Simulation summary

| Crystal | Symmetry | Method | Result |
|---|---|---|---|
| LiCeIrH₆ | No. 216 | r²SCAN | net magnetization 0.0 μB/atom |
| LaY₂Pd₉ | No. 123 | r²SCAN | colour parameter L* 75; CIELAB a* -1; colour coordinate b* -7; chroma C* 7 |
| C₁₈H₃₂N₈O₆PtS₄ | No. 2 | r2SCAN+rVV10 | electron band mass 49.00 mₑ |
| germanium(IV) sulfate | No. 15 | r2SCAN+rVV10 | hole band mass in a direction inclined at 20° to [100] 7.3 mₑ; hole effective mass along the b axis 16 mₑ; effective hole mass along a direction tilted 20° from the normal to the a–b plane 28 mₑ |
| Ca₃Te₂ | No. 166 | r2SCAN+rVV10 | minimum Ca–Te interatomic distance 3.15 Å |
| Cs₃ZnSn₄ | No. 59 | r²SCAN | V/N 43 Å^3/atom |
| pyridine iodine monochloride | No. 2 | r2SCAN+rVV10 | splitting of the top two valence bands 0.01 eV |
| HfPd₂ | No. 63 | r²SCAN | EFG Vzz (Hf) 5.25 ×10²¹ V/m²; EFG asymmetry parameter η at the Hf site 0.38; magnitude of CQ(Hf) 428 MHz; highest nuclear quadrupole resonance frequency of hafnium 90.3 MHz |